Crystal  Space group  Functional  Remark  E_mix (ref. CoRh2CuAl8 and CoPt2CuAl8, both Cmmm) [meV atom⁻¹]
CoPtRhCuAl8  Cmmm  PET-OMat-S (machine-learned potential)  doubtful: the cell and its end members may not have kept one structure  3.614